Calculated properties

formula, space group, system, functional, remark, result
ZnScMo3O8, Cc, -, r2SCAN+U, -, 1D u_rms(Zn) at 0 K 0.041 Å; 1D u_rms(Sc) at 0 K 0.042 Å; 1D u_rms(Mo) at 0 K 0.033 Å; 1D u_rms(O) at 0 K 0.054 Å
C2 Na2 Pt1, No. 164, electron transport, HSE06+SOC, -, "Seebeck coefficient (1e+18 cm⁻³ doping, 900 K) -208 uV/K; Seebeck coefficient (1e+19 cm⁻³ doping, 900 K) -317 uV/K; Seebeck coefficient (1e+20 cm⁻³ doping, 900 K) -166 uV/K"
Ba3CdTa2O9, P-3m1, holes, r2SCAN+SOC, -, "Seebeck coefficient (1e+18 cm⁻³ doping, 300 K) 709 uV/K; Seebeck coefficient (1e+19 cm⁻³ doping, 300 K) 512 uV/K; Seebeck coefficient (1e+20 cm⁻³ doping, 300 K) 323 uV/K; Seebeck coefficient (1e+21 cm⁻³ doping, 300 K) 161 uV/K"
IOF3 (iodosyl trifluoride), No. 19, -, HSE06 hybrid DFT, -, electronic part of the relative permittivity (εel) 2.86; index of refraction 1.69; Δn 0.084; R (below Eg) 0.066; optical polarizability 6.76 Å³ per formula unit
As2Se3 (arsenic triselenide), No. 164, -, r2SCAN+SOC, "The undoped crystal's own electrons and holes change the coefficient by 10 μV/K or more up to 10¹⁸ per cm³ at 600 K and up to 10¹⁹ at 900 K, and the second set's often at heavier doping and lower temperature too. Those values, of which some even have their sign reversed, hang on the gap, and on giving electrons and holes the same relaxation time. r2SCAN usually makes a gap too narrow. HSE06 gives these bands a gap of 0.83 eV", relaxation-time-normalized electrical conductivity of the undoped crystal parallel to the a axis at 600 K 0.041 ×10¹⁸ per Ω m s; relaxation-time-normalized electrical conductivity of the undoped crystal parallel to the a axis at 900 K 0.58 ×10¹⁸ per Ω m s; c-axis electrical conductivity per relaxation time σ/τ of the undoped material at 600 K 0.016 ×10¹⁸ per Ω m s; c-axis electrical conductivity per relaxation time σ/τ of the undoped material at 900 K 0.22 ×10¹⁸ per Ω m s
Ba3CoTa2O9 (barium cobalt tantalate), No. 164, T = 300 K, r2SCAN+U, -, upper cut-off frequency enclosing 50% of the integrated spectral thermal conductivity κ(ω) for 100 nm grains 96 cm⁻¹; upper cut-off frequency enclosing 90% of the integrated spectral thermal conductivity κ(ω) for 100 nm grains 337 cm⁻¹
Li1 Mg2 Tl1, No. 225, valence-band holes, r2SCAN+SOC, "The undoped crystal's own electrons and holes change the coefficient by 10 μV/K or more up to 10²¹ per cm³ at 300 K, up to 10²¹ at 600 K and up to 10²¹ at 900 K, and the second set's often at heavier doping and lower temperature too. Those values, of which some even have their sign reversed, hang on the overlap, and on giving electrons and holes the same relaxation time. r2SCAN can close a real gap. HSE06 gives these bands no gap", "Seebeck coefficient (1e+18 cm⁻³ doping, 900 K) -12 uV/K; Seebeck coefficient (1e+19 cm⁻³ doping, 900 K) -12 uV/K; Seebeck coefficient (1e+20 cm⁻³ doping, 900 K) -11 uV/K; Seebeck coefficient (1e+21 cm⁻³ doping, 900 K) 0 uV/K"
Cu2 Ga1 In1 Se4, No. 82, -, r2SCAN+SOC, "The undoped crystal's own electrons and holes change the coefficient by 10 μV/K or more up to 10¹⁹ per cm³ at 600 K and up to 10²⁰ at 900 K, and the second set's often at heavier doping and lower temperature too. Those values, of which some even have their sign reversed, hang on the gap, and on giving electrons and holes the same relaxation time. r2SCAN usually makes a gap too narrow. HSE06 gives these bands a gap of 1.03 eV", intrinsic Seebeck coefficient at room temperature with DOS scattering -405 uV/K; intrinsic Seebeck coefficient at 600 K with DOS scattering -178 uV/K; intrinsic Seebeck coefficient at 900 K with DOS scattering -113 uV/K
Co7 Ge6 Ti4, No. 229, -, r2SCAN meta-GGA, -, mean coefficient of linear thermal expansion at 1000 K 11.0 ppm/K; mean coefficient of linear thermal expansion at 1300 K 11.0 ppm/K
Ca1 Sr2 Te3, No. 164, T = 600 K, r2SCAN+rVV10, -, upper cut-off frequency enclosing 50% of the integrated spectral thermal conductivity κ(ω) for 100 nm grains 60 cm⁻¹; upper cut-off frequency enclosing 90% of the integrated spectral thermal conductivity κ(ω) for 100 nm grains 94 cm⁻¹
Ba1 Bi2 Ca1 Zn1, No. 36, -, r2SCAN+rVV10, -, 1D u_rms(Ba) at 298 K 0.123 Å; 1D u_rms(Ca) at 298 K 0.113 Å; 1D u_rms(Zn) at 298 K 0.127 Å; 1D u_rms(Bi) at 298 K 0.106 Å
CaLaFeMoO6, Pc, -, r2SCAN+U and HSE06, -, static k value 30.8
Dy6 Fe1 Te2, No. 189, -, r2SCAN+rVV10, 4f levels left out, electronic density of states N(EF) with SO coupling 0.78 per eV per atom
Nb6 O16 Sr1, No. 38, valence-band holes, r2SCAN+SOC, -, maximum power factor divided by relaxation time at room temperature 7.9 ×10¹⁰ W/(m K² s); maximum power factor divided by relaxation time at 600 K 16 ×10¹⁰ W/(m K² s); maximum power factor divided by relaxation time at 900 K 28 ×10¹⁰ W/(m K² s)
Ag1 Ba2 Cu1 F2 S2, No. 115, -, r2SCAN meta-GGA, has imaginary modes, electronic part of the relative permittivity (εel) 4.83; index of refraction 2.20; Δn 0.278; R (below Eg) 0.140; optical polarizability 21.6 Å³ per formula unit; highest polar LO phonon frequency 361 cm⁻¹
Ba3 F12 Sc2, No. 127, -, r2SCAN meta-GGA, -, electron polaron coupling constant α 15.4; Frohlich coupling strength for holes 12.0; average ħω_LO 44 meV
La2TeO6 (lanthanum orthotellurate), No. 19, -, r2SCAN meta-GGA, -, specific heat capacity at constant volume cV (T = 298 K) 0.350 J/g·K
CdAl4Sb4S, R3m, electrons, r2SCAN+SOC, "The undoped crystal's own electrons and holes change the coefficient by 10 μV/K or more up to 10¹⁸ per cm³ at 900 K, and the second set's often at heavier doping and lower temperature too. Those values hang on the gap, and on giving electrons and holes the same relaxation time. r2SCAN usually makes a gap too narrow. HSE06 gives these bands a gap of 1.14 eV", "Seebeck coefficient (1e+18 cm⁻³ doping, 300 K) -285 uV/K; Seebeck coefficient (1e+19 cm⁻³ doping, 300 K) -116 uV/K; Seebeck coefficient (1e+20 cm⁻³ doping, 300 K) -33 uV/K"
Mn1 O6 Sr2 Ti1, No. 225, T = 600 K, r2SCAN+U, -, upper cut-off frequency enclosing 50% of the integrated spectral thermal conductivity κ(ω) 150 cm⁻¹; upper cut-off frequency enclosing 90% of the integrated spectral thermal conductivity κ(ω) 379 cm⁻¹
MgInF5, C2/c, -, r2SCAN meta-GGA, -, √⟨u_a²⟩ of F at 298 K 0.120 Å; r.m.s. amplitude of vibration of fluorine parallel to the b axis at 298 K 0.120 Å; u_rms of F along c at 298 K 0.125 Å
Ag2 Al1 Ga1 S4, No. 82, -, r2SCAN meta-GGA, -, phonon contribution to the Helmholtz free energy (T = 50 K) 38 meV/atom; phonon contribution to the Helmholtz free energy (T = 100 K) 34 meV/atom; phonon contribution to the Helmholtz free energy (T = 200 K) 14 meV/atom; phonon contribution to the Helmholtz free energy (T = 298 K) -15 meV/atom; phonon contribution to the Helmholtz free energy (T = 600 K) -146 meV/atom; phonon contribution to the Helmholtz free energy (T = 1000 K) -377 meV/atom
Dy3NS3, Pnma, -, r2SCAN meta-GGA, without LO-TO splitting, highest optical phonon frequency at Γ 622 cm⁻¹
ErCl3, C2/m, -, r2SCAN+rVV10, -, average frequency weighted by the Er partial VDOS 106 cm⁻¹; average frequency weighted by the Cl partial VDOS 174 cm⁻¹
Sr(BrO3)2·H2O, No. 15, -, r2SCAN meta-GGA, -, electron polaron coupling constant α 5.81; average ħω_LO 35 meV
Ag2IF·H2O, No. 4, electron transport, r2SCAN+SOC, -, maximum power factor divided by relaxation time at room temperature 2.3 ×10¹⁰ W/(m K² s); maximum power factor divided by relaxation time at 600 K 6.3 ×10¹⁰ W/(m K² s); maximum power factor divided by relaxation time at 900 K 11 ×10¹⁰ W/(m K² s)
Bi1 Ga1 O6 Ru1, No. 102, -, r2SCAN meta-GGA, -, centroid of the phonon DOS 361 cm⁻¹; θD (from mean phonon frequency) 693 K; maximum phonon gap 42 cm⁻¹; ZPE 67.2 meV/atom; specific heat capacity at constant volume cV (T = 298 K) 0.359 J/g·K
Zn(AsF6)2 (zinc hexafluoroarsenate), No. 2, -, r2SCAN and r2SCAN+rVV10, -, static k value 4.7
farringtonite magnesium phosphate, No. 14, valence-band holes, HSE06+SOC, "The holes are so heavy that they may hop rather than move in bands, which the calculation assumes", "Seebeck coefficient (1e+18 cm⁻³ doping, 600 K) 834 uV/K; Seebeck coefficient (1e+19 cm⁻³ doping, 600 K) 636 uV/K; Seebeck coefficient (1e+20 cm⁻³ doping, 600 K) 438 uV/K; Seebeck coefficient (1e+21 cm⁻³ doping, 600 K) 239 uV/K"
alpha-manganese sulfate, -, -, r2SCAN+U and HSE06, -, wavenumber of the most intense infrared band 1010 cm⁻¹; intensity of the strongest IR band 1199 km/mol; total IR intensity 4019 km/mol; highest polar LO phonon frequency 1257 cm⁻¹
Au1 Ca1 In1, No. 62, -, r2SCAN meta-GGA, -, √⟨u_a²⟩ of Ca at 298 K 0.109 Å; r.m.s. amplitude of vibration of calcium parallel to the b axis at 298 K 0.111 Å; u_rms of Ca along c at 298 K 0.113 Å; √⟨u_a²⟩ of Au at 298 K 0.114 Å; r.m.s. amplitude of vibration of gold parallel to the b axis at 298 K 0.102 Å; u_rms of Au along c at 298 K 0.108 Å
La4 O1 Sn2, No. 139, -, r2SCAN meta-GGA, has imaginary modes; without LO-TO splitting, highest optical phonon frequency at Γ 353 cm⁻¹
antifluorite magnesium plumbide, -, T = 300 K, r2SCAN meta-GGA, -, median phonon mean free path for heat conduction 31 nm; median velocity of the phonons responsible for heat conduction 1.8 km/s; median τph (heat carriers) 22 ps